{"compound": "the gas-phase reaction Zr(CH3O)(MeCp)2(CH3) → Zr(cyclo[C(CH2)CHCHCHCH])(MeCp)(CH3) + CH3OH", "method": "RPBE//PBE0-D3(BJ)", "remark": "the same calculation in ωB97M-V missed its lab check on main-group barriers", "enthalpy of activation at 298 K for a single step [kJ/mol]": 181.5}
{"compound": "ZnS", "space_group": "#216", "system": "coherent (111) twin boundary, rotational twin, ε_zz = +3% (z normal to the twin plane), with the work term at that fixed stress included, one twin every 36 Å", "method": "TASK on r²SCAN geometries", "remark": "not checked against measurements", "calculated band gap of the perfect crystal [eV]": 3.682}
{"compound": "diffusion of the Rh vacancy along the Σ5 (310)[001] symmetric tilt grain boundary in CsCl-type RhAl", "method": "RPBE", "remark": "not checked against measurements", "defect segregation energy with respect to bulk RhAl (negative = bound) [eV]": -0.25}
{"compound": "reaction Lu(OH)3(g) + e⁻ → Lu(OH)2⁻(g) + OH(g)", "method": "ωB97M-V//ωB97X-D3(BJ)", "remark": "not checked against measurements", "thermodynamic energy threshold E_thr at 0 K [eV]": 4.24}
{"compound": "gaseous c-C5F10", "system": "name: decafluorocyclopentane", "method": "binary-encounter-Bethe (BEB) theory on Hartree-Fock orbitals with an ωB97M-V threshold", "remark": "its ionization threshold is unsure", "maximum total ionisation cross section by electron impact [Å²]": 15.2}
{"compound": "ZnInGaO4", "space_group": "#160", "system": "Zn-site W (W_Zn), ordered structure, charge state +4, phonon-carrier scattering neglected, defect concentration 1×10²⁰ cm⁻³, directionally averaged", "method": "r²SCAN + T-matrix and Boltzmann transport", "remark": "this method missed its lab check on dopants that give free carriers; the real, disordered material conducts heat much less well", "lattice thermal conductivity κ_L at room temperature in the mass-only approximation for defect scattering [W/m-K]": 19.3}
{"compound": "beta-Si3N4", "system": "P–vacancy defect pair (P_Si–V_N), charge -3, spin 1/2, on the N site with 3 Si at a mean 1.74 Å, about Cs symmetry, nucleus: Si with 4 N at 1.62 to 1.77 Å, 3.41 Å from the atom with the most spin", "method": "HSE06", "remark": "its atoms moved far from the named sites; the isotropic part lacks core polarization", "²⁹Si principal hyperfine coupling constant (smallest in magnitude) [MHz]": 7.07, "middle principal silicon-29 HFC value by magnitude [MHz]": 7.90, "²⁹Si principal hyperfine coupling constant of largest magnitude [MHz]": 8.65}
{"compound": "reaction Ti(CH3)2(Cp)* → Ti(CH3)(Cp)* + CH3* on Si-terminated C49-TiSi2(021) (axes a < c < b)", "method": "optB88-vdW//rev-vdW-DF2", "remark": "this method puts whole depositions too far uphill", "ΔE_rxn (species adsorbed separately) [eV]": -1.20}
{"compound": "MoH* → Mo* + H* on Mo(111)", "method": "harmonic transition-state theory on RPBE//rev-vdW-DF2", "log10 of the rate constant of the forward reaction in s⁻¹ at 200 °C": 10.5, "log10 of the rate constant of the forward reaction in s⁻¹ at 300 °C": 11.0, "log10 of the rate constant of the forward reaction in s⁻¹ at 400 °C": 11.3, "common logarithm of the rate constant of the back reaction in s⁻¹ per site, at 300 °C and unit coverages": 11.4}
{"compound": "NiSi", "space_group": "#62", "system": "Si-site Ga (Ga_Si)", "method": "PBEsol", "remark": "not checked against measurements", "relative formation energy of Ga (most stable site = 0) under extreme Ni-rich conditions, at which a native defect forms at no energy cost [eV]": 0.00, "relative formation energy of Ga (most stable site = 0) under extreme Si-rich conditions, at which a native defect forms at no energy cost [eV]": 0.34, "E_f − E_f,min for Ga sites at mid-range chemical potentials [eV]": 0.00}
{"compound": "dissociative attachment process e + FeF(CO)3 → F + Fe(CO)3⁻ in the gas phase", "method": "ωB97M-V//ωB97X-D3(BJ)", "remark": "not checked against measurements; far from the other functionals; a ground state's spin is unsure", "thermodynamic energy threshold E_thr at 0 K [eV]": 3.32}
{"compound": "Zr-doped CaTiO3 perovskite (5 Zr replacing Ti per 8 f.u.)", "system": "single SQS cell clamped at its stress-free shape and volume, P1 space group, pseudocubic setting with a ≤ b ≤ c, one domain, T = 0 K", "method": "LDA", "remark": "the same calculation in r2SCAN+rVV10 missed its lab check; the cell is polar, so this may be a frozen ferroelectric's response; r2SCAN+rVV10 overestimates undoped CaTiO3's permittivity", "orientationally averaged static dielectric constant": 43.5, "static relative permittivity along the a axis": 53.1, "static dielectric tensor component ε_bb": 41.9, "ε_c(0)": 35.4}